Simulation summary

r2SCAN+rVV10 predicts that the reaction Al-N + HF → Al-F + H-N of one molecule with one Al-N bond in glassy AlN (at one 1.99 Å bond picked as typical, with the attacked Al bonded to 4 N, and the leaving N to 4 Al at angles of 102°, 103° and 126° to the bond, before the molecule comes) (remark: a learned potential made the glass) has a Bader charge of the attacked Al of 2.41 e and a Bader charge of the leaving N of -2.39 e.
r2SCAN+rVV10 predicts that the reaction Al-O + NH3 → Al-NH2 + H-O of one molecule with one Al-O bond in glassy Zr₂Al₂O₇ (at one 1.79 Å bond picked for a low product, with the attacked Al bonded to 4 O, and the leaving O to 2 Al and 1 Zr at angles of 112° and 135° to the bond, in the product) (remark: a learned potential made the glass; other bonds change too; the attacked bond doesn't fully break) has a Bader charge of the attacked Al of 2.50 e, a Bader charge of the leaving O of -1.36 e, a Bader charge of the molecule's N of -1.67 e and a Bader charge of the transferred H of 0.62 e.
r2SCAN+rVV10 predicts that the reaction Al-O + HF → Al-F + H-O of one molecule with one Al-O bond in glassy HfAl₂O₅ (post-reaction configuration for one typical 1.82 Å bond, original first shell of the attacked Al: 5 O, of the leaving O: 3 Al at 98° and 132° to the bond) (remark: a learned potential made the glass; other bonds change too; the molecule splits at another bond first; the attacked bond doesn't fully break) has a Bader charge of the attacked Al of 2.52 e, a Bader charge of the leaving O of -1.50 e, a Bader charge of the molecule's F of -0.90 e and a Bader charge of the transferred H of 0.63 e.
r2SCAN+rVV10 predicts that the reaction Al-O + H2 → Al-H + H-O of one molecule with one Al-O bond in glassy Al₂O₃ (post-reaction structure, one 1.72 Å bond selected for a low transition state, 4 O on the attacked Al, 3 Al on the leaving O, angles to that bond at O of 127° and 148°) (remark: a learned potential made the glass; other bonds change too; the attacked bond doesn't fully break) has a Bader charge of the attacked Al of 2.48 e, a Bader charge of the leaving O of -1.49 e, a Bader charge of the molecule's attacking H of -0.77 e and a Bader charge of the transferred H of 0.63 e.